Simulation summary

formula	case	functional	remark	result
elementary step AlH2(N(CH3)2)* → AlH2* + N(CH3)2* over the Al/Rh-terminated RhAl(110) slab	-	RPBE//rev-vdW-DF2	-	E_a from the adsorbed reactant 1.37 eV; apparent activation energy relative to the gas-phase reactant -1.16 eV
surface reaction CH2CHCHCH2_ads → CH2CHCHCH_ads + H_ads on single-crystal Ru(0001)	-	RPBE//rev-vdW-DF2	-	E_a from the adsorbed reactant 0.36 eV; apparent activation energy relative to the gas-phase reactant -0.65 eV
surface reaction N2O_ads → N2_ads + O_ads on single-crystal Co(0001)	-	RPBE//rev-vdW-DF2	the reactant is unbound in this method, so this means little	E_a from the adsorbed reactant 0.06 eV
SiI3 transfer from adsorbed cyclo[C(CH2CH3)(SiI3)CHCHCHCH] to the Si-terminated IrSi(011) surface (axes b < a < c) to leave adsorbed EtCp	-	optB88-vdW//rev-vdW-DF2	the same calculation in rev-vdW-DF2 missed its lab check	E_a from the adsorbed reactant 0.98 eV; apparent activation energy relative to the gas-phase reactant -0.89 eV
splitting of chemisorbed SiHI3 into adsorbed SiI3 and a hydrogen adatom on Si-terminated NbSi2(10-12)	-	rev-vdW-DF2	this method missed its lab check; an adsorbate has partly split; the path may rise further; only an estimate, as no saddle converged	E_a from the adsorbed reactant 0.33 eV
dissociation step cyclo[C(CH2CH3)(SiI3)CHCHCHCH]_ads → CpEt_ads + SiI3_ads on the NiSi2(111) slab terminated by Si	-	RPBE//rev-vdW-DF2	the reactant is unbound in this method, so this means little	E_a from the adsorbed reactant 0.77 eV
dissociation of adsorbed SiHF into SiF* and H* on Si-terminated t-MoSi2(112) (tetragonal)	-	r2SCAN+rVV10//rev-vdW-DF2	the same calculation in rev-vdW-DF2 missed its lab check; the surface itself rearranges	E_a from the adsorbed reactant 0.66 eV
the reaction Al(Me-amd)I2* → Al(Me-amd)I* + I* on Al/Ni-terminated NiAl(110)	Me-amd: N,N'-dimethylacetamidinate	optB88-vdW//rev-vdW-DF2	the same calculation in rev-vdW-DF2 missed its lab check; an earlier saddle may be higher	E_a from the adsorbed reactant 0.12 eV; apparent activation energy relative to the gas-phase reactant -1.71 eV
the reaction SiCl2OCH(CH2N(CH3)2)(CH3)* → SiClOCH(CH2N(CH3)2)(CH3)* + Cl* on Ni/Si-terminated NiSi(111)	-	RPBE//rev-vdW-DF2	-	E_a from the adsorbed reactant 0.15 eV
adsorbed-state conversion of Ti(NH2)F2 into Ti(HF)(NH)F on (100)-oriented TiN with nitrogen/titanium surface termination	-	rev-vdW-DF2	this method missed its lab check; only an estimate, as no saddle converged	E_a from the adsorbed reactant 2.29 eV
Ta(NH)Br(ads) → TaNBr(ads) + H(ads) on ε-TaN(10-11) (N termination)	-	rev-vdW-DF2	this method missed its lab check	E_a from the adsorbed reactant 0.77 eV
splitting of chemisorbed CH2OH into adsorbed HCHO and a hydrogen adatom on Al-terminated RuAl(100)	-	optB88-vdW//rev-vdW-DF2	the same calculation in rev-vdW-DF2 missed its lab check	E_a from the adsorbed reactant 0.57 eV
the reaction MoO(OH)Cl* → Mo(OH)Cl* + O* on Mo/N-terminated β-Mo2N(001)	-	optB88-vdW//rev-vdW-DF2	the same calculation in rev-vdW-DF2 missed its lab check	E_a from the adsorbed reactant 1.15 eV
surface reaction CCHCHCO_ads → CCCHCO_ads + H_ads on single-crystal Mo(110)	-	r2SCAN+rVV10//rev-vdW-DF2	the same calculation in rev-vdW-DF2 missed its lab check	E_a from the adsorbed reactant 1.12 eV
the reaction Ni(iPr-dad)* → Ni* + iPr-dad* on Ni-terminated δ-Ni2Si(100) (axes b < a < c)	iPr-dad: 1,4-diisopropyl-1,4-diazabutadiene	RPBE//rev-vdW-DF2	an earlier saddle may be higher; the top lies below the separated reactants or products	E_a from the adsorbed reactant 0.15 eV
reaction AlH2(N(CH3)3)* → AlH(N(CH3)3)* + H* on Al-terminated θ-CuAl2(001)	-	RPBE//rev-vdW-DF2	the surface itself rearranges	E_a from the adsorbed reactant 0.53 eV
reaction Ti(N(CH3)2)(Cp)* → Ti(N(CH3)2)* + (Cp)* on Al-terminated Al3Ti(110)	-	optB88-vdW//rev-vdW-DF2	the same calculation in rev-vdW-DF2 missed its lab check; the program warned about an electronic state	E_a from the adsorbed reactant 2.22 eV
the reaction CH2NCH2* → CH2NCH* + H* on Ir(111)	-	RPBE//rev-vdW-DF2	-	E_a from the adsorbed reactant 0.36 eV
surface reaction ScI3_ads → ScI2_ads + I_ads on Al3Sc(111), Al/Sc termination	-	r2SCAN+rVV10//rev-vdW-DF2	the same calculation in rev-vdW-DF2 missed its lab check	E_a from the adsorbed reactant 0.75 eV; apparent activation energy relative to the gas-phase reactant -2.96 eV
surface reaction AlCl2_ads → AlCl_ads + Cl_ads on CoAl(110), Al/Co termination	-	RPBE//rev-vdW-DF2	-	E_a from the adsorbed reactant 0.23 eV
scission of surface-bound CF3CO into surface-bound CF3 and CO on Rh(111) predosed with I to 4.0 atoms/nm²	slab cell with a surface area of 1.01 nm²	rev-vdW-DF2	this method missed its lab check on clean surfaces' barriers	E_a from the adsorbed reactant 1.44 eV; E_TS − E(separately adsorbed products) 2.36 eV; transition-state destabilisation relative to the clean surface, both energies referenced to the gas (positive = less stable) 0.22 eV
the reaction Al(N(CH3)2)Br2* → AlBr2* + N(CH3)2* on Al-terminated γ-TiAl(110)	-	rev-vdW-DF2	this method missed its lab check	E_a from the adsorbed reactant 0.84 eV; apparent activation energy relative to the gas-phase reactant -1.67 eV
elementary step C2* → 2C* on aluminum-terminated Al3Ta(110)	-	rev-vdW-DF2	this method missed its lab check; a much lower path may exist	E_a from the adsorbed reactant 2.26 eV
elementary step CH3C(CH2)CH3* → CH3C(CH2)CH2* + H* on the Ru/Si-terminated (110) surface of RuSi in the CsCl structure type	-	optB88-vdW//rev-vdW-DF2	the same calculation in rev-vdW-DF2 missed its lab check	E_a from the adsorbed reactant 0.94 eV; apparent activation energy relative to the gas-phase reactant 0.12 eV